R-3m TlBiTe₂(01-12)/Pbcm PbO(100) was studied in r2SCAN+rVV10, where its work of separation per unit area equals 0.19 J/m², its shortest interatomic distance across the interface equals 3.62 angstrom and its interface dipole (ID) equals 0.14 eV. Within r2SCAN+rVV10, I-42d ZnSnAs₂(110)/Amm2 BaTiO₃(010) is found to have a work of separation per unit area of 1.04 J/m², a shortest interatomic distance across the interface of 2.04 angstrom and an interface dipole (ID) of 1.29 eV. Ir(001) on LiTaO3(10−10) (lithium niobate structure) was studied in r2SCAN+rVV10 (remark: this method failed a lab check: a work of adhesion's change between two substrates), where its interface separation energy equals 1.48 J/m², its work of adhesion W_ad (at most 2γ_metal) equals 1.48 J/m² and its Young contact angle θ_Y equals 126 deg. F-43m GaP(110)/R3m MoS₂(0001) was studied in r2SCAN+rVV10, where its work of separation per unit area equals 0.26 J/m², its shortest interatomic distance across the interface equals 3.37 angstrom and its interface dipole (ID) equals -0.08 eV.